First-principles data

With r2SCAN meta-GGA, we obtain for Y3PtLi2 in P-3m1 (on the lattice of Y3PtZn2) a mean distance from the Li site to its 14 nearest neighbours of 3.265 Å.